At the r2SCAN+rVV10 level, tricarbonyl(cycloheptatriene)molybdenum adsorbed on a full inhibitor layer of ethanol (bound by EtOH → C2H5O* + ½ H2; 6.7 per nm²) on bare tungsten(110) (surface cell area 1.48 nm²) (remark: not checked against measurements) shows an adsorption energy of the intact molecule, negative when bound of -0.63 eV.

According to r2SCAN+rVV10, MoCl5 adsorbed on a full inhibitor layer of (dimethylamino)trimethylsilane (bound by SiMe3(NMe2) → SiC5H14N* + ½ H2; 2.0 per nm²) on bare copper(100) (surface cell area 1.01 nm²) (remark: not checked against measurements; the adsorbed precursor is ionized, so this holds only at about one per cell) has an adsorption energy of the intact molecule, negative when bound of -2.11 eV.

According to rev-vdW-DF2//r2SCAN+rVV10, the reaction O-H* + Hf(NEtMe)4 → O-Hf(NEtMe)3* + HNEtMe (Hf(NEtMe)4 = tetrakis(ethylmethylamido)hafnium) at a full inhibitor layer of ethanol (bound by EtOH + OH* → C2H5O* + H2O; 5.9 per nm²) on amorphous HfO2 with 6.7 OH per nm² (1.19 nm² cell) (remark: not checked against measurements; a lower path may exist; crowded by its periodic images; from a constrained structure, not a true saddle; one patch of a glass that a learned potential made) has an activation energy E_a referenced to the adsorbed state of 5.63 eV.

At the rev-vdW-DF2//r2SCAN+rVV10 level, the reaction [C4H9S]* + GaCl3 → Cl* + [C4H9S]GaCl2 at a full inhibitor layer of butanethiol (bound by BuSH → C4H9S* + ½ H2; 5.6 per nm²), less one molecule per cell, on clean TiN(100) (surface cell area 1.78 nm²) (remark: not checked against measurements; the reference layer relaxed to a lower form) shows a reaction energy between isolated reactants and isolated products of -0.01 eV.

At the transition-state theory on r2SCAN+rVV10 level, the reaction [C6H13S]* + MoO2Cl2 → Cl* + [C6H13S]MoO2Cl* at a full inhibitor layer of hexanethiol (bound by HexSH → C6H13S* + ½ H2; 5.9 per nm²), less one molecule per cell, on bare molybdenum(110) (1.54 nm² surface unit cell, gas-phase pressure of 10 Pa) (remark: not checked against measurements; from a constrained structure, not a true saddle; the adsorbed precursor is ionized, so this holds only at about one per cell; the reference layer relaxed to a lower form; the top may be a constrained point on the way into the layer; with estimated vibrations) shows a log10 of the forward prefactor in s⁻¹ at 400 °C, with the adsorbed state as the initial state of 12.2 and a log k (base 10, k in s⁻¹) for the surface reaction from the adsorbed state at 400 °C of 4.0.

According to rev-vdW-DF2//r2SCAN+rVV10, the reaction SiH(NMe2)3 → Si(NMe2)3* + H* (SiH(NMe2)3 = tris(dimethylamino)silane) at a full inhibitor layer of butanethiol (bound by BuSH → C4H9S* + ½ H2; 5.7 per nm²), less one molecule per cell, on bare ruthenium(0001) (surface cell area 1.57 nm²) (remark: not checked against measurements; a higher saddle may lie on the way) has a transition-state level, with the zero of energy at the separated reactants of 2.58 eV and an activation energy E_a referenced to the adsorbed state of 3.11 eV.

At the transition-state theory on r2SCAN+rVV10 level, the reaction O-H* + NiCp2 → O-Ni(C5H5)* + CpH (NiCp2 = bis(cyclopentadienyl)nickel) on methylated amorphous SiO2 (a model of SiOCH), with 2.8 Si-CH3 and 1.4 OH per nm² (1.45 nm² cell, gas at 10 Pa) (remark: this method missed its lab check on sticking probabilities; one patch of a glass that a learned potential made; the slab may have a lower form) shows a log₁₀ of the net reaction rate per surface site (s⁻¹) at 150 °C, side reactions ignored of -2.9, a log₁₀ of the net reaction rate per surface site (s⁻¹) at 250 °C, side reactions ignored of -2.4, a log₁₀ of the net reaction rate per surface site (s⁻¹) at 350 °C, side reactions ignored of -2.1 and a log₁₀ of the net reaction rate per surface site (s⁻¹) at 450 °C, side reactions ignored of -1.8.